Simulation summary

1. orthorhombic MnSO₄ (Pmn2₁): r2SCAN+U avg. on-site spring constant k of Mn 120 N/m, avg. on-site spring constant k of S 1233 N/m, avg. on-site spring constant k of O 363 N/m
2. tetragonal Sr₂NiRhO₆ (I4/m): r2SCAN+U avg. on-site spring constant k of Sr 97 N/m, avg. on-site spring constant k of Ni 183 N/m, avg. on-site spring constant k of Rh 610 N/m, avg. on-site spring constant k of O 169 N/m
3. monoclinic LuWO₄ (P2/c): r2SCAN+U avg. on-site spring constant k of Lu 219 N/m, avg. on-site spring constant k of W 576 N/m, avg. on-site spring constant k of O 233 N/m
4. tetragonal CrOF₃ (P4₁): r2SCAN+U avg. on-site spring constant k of Cr 713 N/m, avg. on-site spring constant k of O 332 N/m, avg. on-site spring constant k of F 159 N/m
5. orthorhombic RbErZnTe₃ (Cmcm): r2SCAN+rVV10 avg. on-site spring constant k of Rb 25 N/m, avg. on-site spring constant k of Er 98 N/m, avg. on-site spring constant k of Zn 76 N/m, avg. on-site spring constant k of Te 88 N/m
6. monoclinic IrSiTe (P2₁/c): r²SCAN avg. on-site spring constant k of Ir 290 N/m, avg. on-site spring constant k of Si 208 N/m, avg. on-site spring constant k of Te 193 N/m
7. tetragonal SrMgBiF (P4/nmm): r2SCAN+rVV10 avg. on-site spring constant k of Sr 71 N/m, avg. on-site spring constant k of Mg 76 N/m, avg. on-site spring constant k of Bi 91 N/m, avg. on-site spring constant k of F 54 N/m
8. orthorhombic BaCaAl₄O₈ (Imm2): r²SCAN avg. on-site spring constant k of Ba 88 N/m, avg. on-site spring constant k of Ca 112 N/m, avg. on-site spring constant k of Al 474 N/m, avg. on-site spring constant k of O 270 N/m
9. NASICON-type RbHf₂(PO₄)₃: r²SCAN avg. on-site spring constant k of Rb 38 N/m, avg. on-site spring constant k of Hf 416 N/m, avg. on-site spring constant k of P 1028 N/m, avg. on-site spring constant k of O 356 N/m
10. hexagonal Gd₃CuSnS₇ (P6₃): r²SCAN avg. on-site spring constant k of Gd 110 N/m, avg. on-site spring constant k of Cu 107 N/m, avg. on-site spring constant k of Sn 242 N/m, avg. on-site spring constant k of S 122 N/m
11. monoclinic BaAgScTe₃ (P2₁/m): r2SCAN+rVV10 avg. on-site spring constant k of Ag 52 N/m, avg. on-site spring constant k of Ba 59 N/m, avg. on-site spring constant k of Sc 85 N/m, avg. on-site spring constant k of Te 84 N/m
12. MgCu2-type ScNi₂: r²SCAN avg. on-site spring constant k of Sc 105 N/m, avg. on-site spring constant k of Ni 143 N/m